DFT results

Formula	Space group	System	Method	Result	expt.
ordered Ta₀.₅Nb₀.₅Te₄(100) slab	P422	13.0 Å slab	CHGNet 0.3.0 (machine-learned potential)	surface energy 0.00 J/m²	-
zinc-blende GaP(110) slab	F4̄3m	5.8 Å slab	HSE06@PBE	computed band gap 1.10 eV	bulk GaP (F-43m): band gap = 2.26 eV (approximate)
Ni3Sn3Bi	Cm	(010) surface, 10.2 Å film	r2SCAN+rVV10	work function 4.53 eV	-
Li2ZnGeO4	C2/m	(010) surface, 5.8 Å film	PBEsol	electron affinity 3.59 eV	-
In₃AsSb₂(100) slab	I4̄m2	9.1 Å slab	HSE06	electron affinity 3.72 eV	-
ordered Ga₀.₇₅Al₀.₂₅As	P3m1	-	PBE	lattice constant a 4.062 Å; lattice constant c 13.37 Å; density 4.658 g/cm³; mean distance to the nearest neighbour 2.491 Å; shortest distance between two atoms 2.483 Å	-
MoHfN₂	P6̄m2	-	PET-OMat-S (machine-learned potential)	shear modulus (Hill average) 124.9 GPa; Young's modulus (Hill average) 327.2 GPa; elastic constant C11 439.6 GPa; elastic constant C12 185.3 GPa; elastic constant C13 208.2 GPa; elastic constant C33 505.2 GPa	-
Ti4C3N	Pm-3m	-	r2SCAN	density of states within about 0.4 eV of the Fermi level 0.227 states/eV per atom	-